DFT results

* C₁₆H₆CoN₁₀ (P2₁/c, No. 14): r²SCAN+rVV10 3d-projected electron count per Co site in the occupied bands 7.2, DOS-weighted average of E − E_VBM over occupied Co 3d states -2.17 eV, 2p-projected electron count per C site in the occupied bands 2.4, DOS-weighted average of E − E_VBM over occupied C 2p states -5.84 eV, 2p-projected electron count per N site in the occupied bands 3.5, DOS-weighted average of E − E_VBM over occupied N 2p states -4.56 eV
* Bi3AuS5 (C2/m): r²SCAN+rVV10 6s-projected electron count per Bi site in the occupied bands 1.9, DOS-weighted average of E − E_VBM over occupied Bi 6s states -10.99 eV, 6p-projected electron count per Bi site in the occupied bands 2.2, 5d-projected electron count per Au site in the occupied bands 9.6, DOS-weighted average of E − E_VBM over occupied Au 5d states -3.49 eV, 3p-projected electron count per S site in the occupied bands 4.7
* Sc₃Pd₄In (R-3m, No. 166): r2SCAN 3d-projected electron count per Sc site in the occupied bands 1.7, scandium 3d band centre (filled states only, Fermi level at zero) -2.46 eV, 4d-projected electron count per Pd site in the occupied bands 9.3, palladium 4d band centre (filled states only, Fermi level at zero) -3.52 eV, 5s-projected electron count per In site in the occupied bands 1.2, indium 5s band centre (filled states only, Fermi level at zero) -6.11 eV
* KPt₅ (P6/mmm, No. 191): r2SCAN 3p-projected electron count per K site in the occupied bands 6.0, potassium 3p band centre (filled states only, Fermi level at zero) -13.03 eV, 5d-projected electron count per Pt site in the occupied bands 8.9, platinum 5d band centre (filled states only, Fermi level at zero) -2.90 eV